Calculated properties

CHGNet 0.3.0 (machine-learned potential) gives ZnMn2CrO6 [No. 146] (+1.5% biaxial strain in (0001), no Poisson relaxation) an energy difference ΔE with respect to the unstrained lattice of 4.186 meV atom⁻¹ and an average in-plane stress (σ_xx + σ_yy)/2 (tensile > 0) of 4.471 GPa.